When a full inhibitor layer of butyl(dimethylamino)dimethylsilane (bound by SiMe2(nBu)(NMe2) → SiC8H20N* + ½ H2) on bare tungsten(110) (lateral cell area 1.48 nm², 2.0 molecules per square nanometre) is calculated with r2SCAN+rVV10, the mean carbon-tungsten bond length to the surface is 2.35 angstrom, the mean nitrogen-tungsten bond length to the surface is 2.41 angstrom, the mean net Bader charge of the largest adsorbed fragment per molecule is -0.67 e and the change in the cell's dipole moment from the uninhibited surface (positive if its positive end points outward) is 1.73 e Å.